crystal & case & theory & remark & gain in potential energy (at 87.7 fs) [eV] & gain in potential energy (at 212.7 fs) [eV] & gain in potential energy (at 338.7 fs) [eV] & gain in potential energy (at 464.7 fs) [eV] & gain in potential energy (at 587.7 fs) [eV] & gain in potential energy (at 629.7 fs) [eV] \\
\hline
clean Si(100)-p(2×2) with buckled dimers & one impact of a neutral 15 eV Ar atom, incident along the normal, aimed at a point 0.1 Å from the middle of the widest gap between the top atoms, on a line that passes 2.00 Å from Si 1.4 Å below the top and 0.10 Å from Si 2.7 Å below the top, slab at 0 K, depths below the host's highest atom, negative above it & r²SCAN molecular dynamics & one trajectory, not a mean & 8.49 & 9.10 & 9.31 & 8.35 & 6.53 & 5.16 \\